First-principles data

diamond-cubic Ge (Fd-3m), C_Ge–Bi_Ge, total magnetic moment 1 μB for q = 0 and 0 μB for q = -1 / HSE06 (remark: such values missed their lab check) / Franck–Condon relaxation energy in charge state 0 after a vertical transition from charge state -1 0.15 eV / dimensionless Huang–Rhys coupling constant S for the defect relaxing in charge state 0 from its charge -1 geometry 8.4 / effective phonon energy at charge 0, 0/-1 configuration coordinate 18 meV / Franck–Condon relaxation energy in charge state -1 after a vertical transition from charge state 0 0.11 eV / dimensionless Huang–Rhys coupling constant S for the defect relaxing in charge state -1 from its charge 0 geometry 6.6 / effective phonon energy at charge -1, 0/-1 configuration coordinate 16 meV
PH3 adsorbed on AlN(0001), with OH on three in four of the top Al atoms and H2O on the rest, coverage 1.00 per nm², intact / RPBE-D3//r²SCAN+rVV10 (remark: not checked against measurements; the slab has an unscreened polarization field; the surface is metastable, as it has a lower form) / E_ads (negative for stable adsorption) -0.20 eV
monoclinic HfO2(-111) hydroxylated to 2.3 terminal OH/nm² and 2.3 bridging OH/nm², reaction O-H* + ZrI4 → O-ZrI3* + HI (first ligand exchange), lateral cell size 1.31 nm² / HSE06-D3(BJ)//r²SCAN+rVV10 / computed thin-slab Eg including surface states prior to reaction 5.93 eV / energy of the slab's highest occupied state with respect to vacuum prior to reaction -7.75 eV / E_LUMO − E_vac of the slab before reaction -1.82 eV
the aqueous conversion of [Sn(C6H4O7)(H2O)]²⁻ (distorted seesaw, singlet, ligand bound by 1 alcohol O and 2 carboxyl O) to [Sn(C6H4O7)]²⁻ (trigonal pyramidal, singlet, ligand bound by 1 alcohol O and 2 carboxyl O), balanced by liquid water; ligand, in any protonation state: citrate / PBE0-D3(BJ)/SMD//B3LYP-D4 with no outer waters (remark: not checked against measurements) / standard Gibbs energy difference (products − reactants) at 25 °C 11.3 kJ/mol
amorphous In-Ga-O with In:Ga = 1:1, O atom (bonded to 2 In and 1 Ga; 3.95 Å from the defect) at interstitial H (charge +1; as a hydroxyl; nearest metals Ga at 2.4 Å, In at 2.6 Å, In at 2.6 Å, In at 2.7 Å and In at 2.9 Å) / LAK on r²SCAN geometries (remark: such values missed their lab check; a learned potential made the glass; the sign means little, as η is near 1) / ¹⁷O quadrupole coupling C_Q (eQV_zz/h) -2.44 MHz
cubic MgO (Fm-3m), N_O–N_O, lowest-energy configuration for each charge state / HSE06 (remark: the supercell may bias an open shell's anisotropy; not checked against measurements) / thermodynamic transition level ε(+2/-1) relative to the valence band maximum at a hydrostatic volumetric strain of -1.5% 2.270 eV / thermodynamic transition level ε(+2/-1) relative to the valence band maximum at a hydrostatic volumetric strain of +1.5% 2.345 eV / charge transition level ε(+2/-1) relative to the VBM at -2% biaxial strain in the (001) plane, most favorable defect orientation 2.203 eV / charge transition level ε(+2/-1) relative to the VBM at +2% biaxial strain in the (001) plane, most favorable defect orientation 2.374 eV / thermodynamic transition level (+2/-1) relative to the valence band maximum, uniaxial stress along [110] giving -1% strain, energetically preferred orientation 2.268 eV / thermodynamic transition level (+2/-1) relative to the valence band maximum, uniaxial stress along [110] giving +1% strain, energetically preferred orientation 2.308 eV
cubic ordered AlSb0.75As0.25 (P-43m), Ge_Sb, atomically ordered alloy / HSE06 (remark: spin-orbit coupling matters here, and is left out; may be too deep; not checked against measurements) / E(0/-) - E_VBM 0.22 eV / E_CBM - E(0/-) 1.20 eV
V_O + 2F defect close to the GeO2/Ge(001) interface, 0.4 Å into the a-GeO2 from interface 1 / r²SCAN (remark: one site in one model; not checked against measurements) / passivation reaction energy referenced to molecular F2 (EF at Ge mid-gap, negative = exothermic) -7.33 eV / passivation reaction energy (negative if exothermic) from 2 HF, releasing H2 (Fermi level at mid-gap of Ge) -1.70 eV
W diffusion along the coincidence interface of Ru(0001) with Ta-terminated WC-type TaN(0001), commensurate 16:13 interface supercell, rotated 13.9°, TaN strained 2.2%/2.2% / RPBE (remark: the same calculation in r2SCAN missed its lab check; an idealized interface; metastable, as the host can rebuild around the defect) / activation energy Q for diffusion parallel to [2-1-10], incl. any defect formation 3.97 eV / activation energy Q for diffusion parallel to [01-10], incl. any defect formation 3.97 eV / minimum activation energy over directions, referenced to bulk diffusion -0.94 eV / activation energy in the easiest direction minus the bulk value, plus the segregation energy -1.06 eV
reaction Ir(C2H4)2Cp(g) + 5/2 CH3OH(g) → Ir(s) + 9/2 C2H4(g) + 5/2 HCHO(g) / CCSD(T) with measured sublimation enthalpies / ΔH_rxn(298 K) 2.60 eV
amorphous In-Ga-O with In:Ga = 1:2, In atom (with a share of the trapped electrons; neighbours O at 2.14, 2.23, 2.25 and 2.30 Å; nearest metal Ga at 2.77 Å; 2.23 Å from the defect) at an O vacancy holding one H (charge -1; as H on metal; the missing O was bonded to 3 Ga; nearest metals Ga at 1.6 Å, In at 2.2 Å, Ga at 2.3 Å, Ga at 2.9 Å and Ga at 3.4 Å) / r²SCAN (remark: a learned potential made the glass; metals trap two of the electrons, and in HSE06 such forms are almost never as stable as charge +1) / s-electron gain inside the atomic sphere vs. the same atom with no defect 0.09
Zr(NEtMe)4 adsorbed on a free monolayer of h-BN, coverage 0.74 per nm², intact / rev-vdW-DF2//r²SCAN+rVV10 (remark: not checked against measurements) / E_ads (negative for stable adsorption) -0.76 eV